Computed values

mBEEF run on Rh2Pt (I4/mmm), (100) slab, 8.1 Å thick film finished: calculated band gap = 0.00 eV